First-principles data

DSH gives Lu2BiPO6 (R3m) a calculated energy gap of 5.25 eV. r2SCAN+D3(BJ) gives ZrSe3 (P21/m) a smallest first-neighbour distance of selenium of 2.345 Å and a maximum first-shell bond length around selenium of 2.884 Å.